Simulation summary

Formula & Symmetry & System & Theory & Result \\
\hline
Mg2Cd3Te5 & Cm & Sb substituting for Cd (site 1 of 3), 1 in 9 & r²SCAN & lattice constant a 15.32 Å; b-axis lattice constant 4.644 Å; unit-cell edge length c 11.36 Å; average distance from the dopant site to its 4 nearest neighbors 3.109 Å; change in average atomic volume 1.405 % \\
Mg2Cd3S4Te & R3m & (11-20) surface, 4.2 Å film & HISS & calculated direct gap Eg,dir 3.676 eV \\
CoCu6Al & #123 & - & HSE06 & mean density of states in a window of roughly ±0.4 eV centred on EF 0.258 states/eV per atom; maximum spin magnetic moment on a single atom 2.009 μ_B \\
Na4TcO5 & #79 & - & vdW-DF3-opt1 & mean density of states in a window of roughly ±0.4 eV centred on EF 0.447 states/eV per atom \\